DFT results

[LDA] ScPd₂In₂ in P3̄m1, point defect Sc_In (q = 0), pure-element reservoirs, 30-atom supercell (remark: doubtful: it includes the strain energy of another functional's geometry): defect formation energy = -0.27 eV
[r2SCAN] RbCrSnSe₄ in Pm, point defect V_Se (q = 0) (site 3 of 4), pure-element reservoirs, 28-atom supercell: defect formation energy = 2.34 eV
[HSE06] Y₄TeSe₂ in R3̄m, point defect Seᵢ (q = 0), pure-element reservoirs, 28-atom supercell (remark: doubtful: it includes the strain energy of another functional's geometry): defect formation energy = -3.59 eV
[r2SCAN+D3(BJ)] kononovite (NaMgSO₄F), point defect Mg_S (q = 0), pure-element reservoirs, 32-atom supercell (remark: doubtful: it includes the strain energy of another functional's geometry): defect formation energy = 6.55 eV